Simulation summary

[DFT-r2SCAN] CsCl-type PdCu, Au_Pd defect, 1 in every 16 substituted (remark: doubtful): electronic DOS in a window of about ±0.4 eV centered on the Fermi energy = 0.737 states/eV per atom
[DFT (LDA)] Sc₂BiS (scandium bismuth sulfide) [R3̄m], Cl_S defect, 1 in every 7 substituted: electronic DOS in a window of about ±0.4 eV centered on the Fermi energy = 0.515 states/eV per atom
[AM05] VSi₂ (vanadium silicide) [P3₂12], Zr_V defect, 1 in every 9 substituted: electronic DOS in a window of about ±0.4 eV centered on the Fermi energy = 0.434 states/eV per atom
[GFN1-xTB (tight binding)] Sn₂Si₅C₂Ge₅ [P1], Ge_Si[0] defect (site 3 of 5), 28-atom host supercell: electronic DOS in a window of about ±0.4 eV centered on the Fermi energy = 0.152 states/eV per atom
[DFT-r2SCAN] Cu2MnGaSe4 [I-42m]: electronic DOS in a window of about ±0.4 eV centered on the Fermi energy = 0.399 states/eV per atom, spin polarization near E_F = 56.06 %, largest single-site spin moment (m_max) = 4.256 μ_B
[DFT-PBEsol] intermetallic SrIr₂In₂ [P4/nmm], In_Ir[0] defect (4-fold site), 30-atom host supercell: electronic DOS in a window of about ±0.4 eV centered on the Fermi energy = 0.472 states/eV per atom
[AM05] SnSi₇C₂Ge₆ [Imm2], Sn_Si[0] defect (next to 4 Ge), 32-atom host supercell: electronic DOS in a window of about ±0.4 eV centered on the Fermi energy = 0.208 states/eV per atom
[DFT (LDA)] TaCr2 [Fd-3m], Na substituting for Ta, 1 in 8: electronic DOS in a window of about ±0.4 eV centered on the Fermi energy = 0.830 states/eV per atom
[r2SCAN+SOC] intermetallic Y₆PtZn₅ [Cmmm]: electronic DOS in a window of about ±0.4 eV centered on the Fermi energy = 0.624 states/eV per atom
[DFT (LDA)] Ir3RhAl6 [P3m1], neutral Ir vacancy (site 2 of 3), 30-atom cell: electronic DOS in a window of about ±0.4 eV centered on the Fermi energy = 0.446 states/eV per atom
[OFR2] TaNbCAs [P-6m2], Ga substituting for As (next to 6 Nb), 1 in 8: electronic DOS in a window of about ±0.4 eV centered on the Fermi energy = 0.322 states/eV per atom
[DFT-HSE06] Hf₂GeSb [P6₃/mmc], Sb_Ge[0] defect, 32-atom host supercell: electronic DOS in a window of about ±0.4 eV centered on the Fermi energy = 0.375 states/eV per atom